Calculated properties

Within r²SCAN, interstitial Li in RuSi (space group Pm-3m) (remark: not checked against measurements; it pushes an atom of Si off its site) is found to have a dissolution energy of Li, referenced to bulk Li of 5.13 eV.

Within r²SCAN, a Ca-for-Si substitution (Ca_Si) in cobalt disilicide (space group Fm-3m, no. 225) (remark: not checked against measurements) is found to have a solution energy of Ca relative to bulk Ca and bulk Si of 3.15 eV.